DFT (r2SCAN) gives hcp Ru (11-24)[1-100] symmetric tilt grain boundary containing O (one impurity atom per 0.65 nm²) (remark: not checked against measurements; the host has moments that may be an artifact) a free-surface segregation energy from an interstitial site in bulk Ru (negative if bound) (solute left where the cleavage finds it) of -4.11 eV.